Calculated properties

Compound  Symmetry  Case  Functional  Remark  E_f [eV]
barium lead niobium oxide BaPbNb2O6  #123  neutral vacancy on the oxygen sublattice (site 2 of 2), 30-atom cell, μ_i = μ_i(pure element)  RPBE  doubtful: it includes the strain energy of another functional's geometry  4.9
rutile IrO2  -  neutral vacancy on the iridium sublattice, in the oxygen-rich limit, using a cell of 24 atoms  DFT-PBE  doubtful  0.4
Se  P3121  neutral Se interstitial, 27-atom cell, from the pure elements  DFT-PBEsol  -  2.2
4H-NbSe2  P-6m2  neutral Se vacancy (site 1 of 4), 36-atom cell, Se-rich  PET-MAD-S 1.6 (machine-learned potential)  doubtful: it includes the strain energy of another functional's geometry  2.7
ordered Hg0.125Zn0.875S0.75Te0.25  #156  neutral vacancy on the zinc sublattice (site 1 of 7), 48-atom cell, μ_i = μ_i(pure element)  DFT-PBEsol  -  1.9
ordered In0.5Ga0.5Se0.75Te0.25  #156  neutral vacancy on the tellurium sublattice, 32-atom cell, μ_i = μ_i(pure element)  MACE-MPA-0+D3(BJ) (machine-learned potential)  -  1.2
Mo3S4Se4Ta  #156  neutral vacancy on the selenium sublattice (site 2 of 4), 36-atom cell, μ_i = μ_i(pure element)  PET-OMat-S (machine-learned potential)  doubtful: it includes the strain energy of another functional's geometry  2.8
HgZnS2  Cm  neutral S vacancy (site 4 of 6), 36-atom cell, from the pure elements  DFT-PBE  -  1.4
B2 RuAl  Pm-3m  neutral Ru vacancy, 32-atom cell, Al-rich  DFT-PBEsol  -  0.5
CNZr2  #47  neutral interstitial nitrogen, +3% biaxial strain in the (100) plane (cubic {110}), 32-atom supercell, referenced to the pure elements  DFT-PBEsol  -  1.8
rock-salt NZr  #225  neutral interstitial nitrogen, in the zirconium-rich limit, using a cell of 32 atoms  DFT-PBE  doubtful: it includes the strain energy of another functional's geometry  7.1
C2Hf2N3Ti3  #160  neutral vacancy on the carbon sublattice (site 2 of 2), 40-atom cell, μ_i = μ_i(pure element)  MACE-MPA-0 (machine-learned potential)  -  1.5
cubic SrTiO3  Pm-3m  neutral Ti-on-Sr antisite, 40-atom cell, from the pure elements  RPBE  doubtful: it includes the strain energy of another functional's geometry  4.2
Al3In3P2Sb4  #156  neutral vacancy on the indium sublattice (next to 4 Sb), 36-atom cell, μ_i = μ_i(pure element)  DFT (LDA)  doubtful: it includes the strain energy of another functional's geometry  2.0
AlAsPTl  #156  neutral vacancy on the thallium sublattice, 36-atom cell, μ_i = μ_i(pure element)  PET-OMat-S (machine-learned potential)  -  0.8
ordered Si1.5Ge1.5N4  #146  neutral vacancy on the nitrogen sublattice (next to 2 Ge and 1 Si), 28-atom cell, μ_i = μ_i(pure element)  LAK  doubtful: it includes the strain energy of another functional's geometry  3.7
manganese molybdenum oxide MnMoO4  #13  neutral lithium interstitial, 24-atom cell, μ_i = μ_i(pure element)  DFT (r2SCAN)  not the ground state  -1.7
zinc selenide ZnSe  #119  neutral vacancy on the selenium sublattice, -1% biaxial (001) strain, 32-atom supercell, Se-rich conditions  SevenNet-0 (machine-learned potential)  -  3.6
HgS  P63mc  neutral Hg vacancy (site 3 of 3), 36-atom cell, S-rich  DFT-PBE  -  2.1
I2SSb2Se  #11  neutral vacancy on the selenium sublattice, 24-atom cell, μ_i = μ_i(pure element)  PET-MAD-S 1.6+D3(BJ) (machine-learned potential)  -  1.5
orthorhombic S2Si  -  neutral sulfur-on-silicon antisite defect, in the sulfur-rich limit, using a cell of 36 atoms  rev-vdW-DF2  -  1.6
ordered WS1.5Te0.5  #44  neutral vacancy on the tungsten sublattice (site 3 of 3), 24-atom cell, μ_i = μ_i(pure element)  PET-OMAD-S (machine-learned potential)  doubtful: it includes the strain energy of another functional's geometry  5.6
titanium ruthenium oxide TiRuO4  #113  neutral vacancy on the ruthenium sublattice, 24-atom cell, μ_i = μ_i(pure element)  DFT (r2SCAN)  -  5.0
sodium mercury phosphide Na4HgP2  #166  neutral interstitial phosphorus, 28-atom cell, μ_i = μ_i(pure element)  DFT (LDA)  doubtful: it includes the strain energy of another functional's geometry  1.1
gallium scandium nitride Ga5ScN6  #146  neutral oxygen interstitial, 24-atom cell, μ_i = μ_i(pure element)  DFT (r2SCAN)  -  0.7
CILa  -  neutral vacancy on the lanthanum sublattice in a sheet, 24-atom cell, μ_i = μ_i(pure element)  PET-OMat-S (machine-learned potential)  -  4.1
HfZrH4  C2/m  neutral Hf-on-Zr antisite, 24-atom cell, from the pure elements  RPBE  doubtful: it includes the strain energy of another functional's geometry  0.3
gallium bismuth selenide Ga2BiSe4  #126  neutral copper interstitial, 28-atom cell, μ_i = μ_i(pure element)  DFT-PBEsol  -  1.3
Pb2SnI6  P-3m1  neutral Cu interstitial, 36-atom cell, from the pure elements  PBE+D3(BJ)  -  2.1
Y2GaInN4  R-3m  neutral Y interstitial, 32-atom cell, from the pure elements  MACE-MPA-0+D3(BJ) (machine-learned potential)  -  0.3
indium gallium aluminum nitride InGa3Al2N6  #156  neutral vacancy on the nitrogen sublattice (site 1 of 6), 36-atom cell, μ_i = μ_i(pure element)  SevenNet-0 (machine-learned potential)  -  0.9
6H-ZnS  P63mc  neutral Zn interstitial, 36-atom cell, S-rich  PBE+D4  doubtful: it includes the strain energy of another functional's geometry  5.4